Calculated properties

crystal, space group, method, electron MFP at room temperature [nm]
C15 CaPd2, Fd-3m, "phonons alone in PBEsol, at 300 K", 8.0
La5As4S, I4/m, "phonons alone in PBEsol, at 300 K", 12.6
La3V2N6, I4/mmm, "phonons alone in PBEsol, at 300 K", 4.5
Y3HgC, Imma, "phonons alone in PBEsol, at 300 K", 2.1